When a surface Rh atom (bonded to 9 Rh, and to 2 C of the adsorbate; 0.2 Å above the adsorbate-free surface's top heavy atom; one of 2 alike) beside intact adsorbed thiophene on bare Rh(111) surface (coverage 1.01 per nm²) is calculated with PBEsol ΔSCF on r²SCAN+rVV10 geometries (remark: its lab check passed, but had no case like this; at best metastable, as a reacted form is lower), the Rh 3d5/2 XPS peak position on a Fermi-referenced binding-energy scale calibrated with one measured line is 307.22 eV and the Rh 3d5/2 core-level shift with respect to the substrate line is 0.01 eV.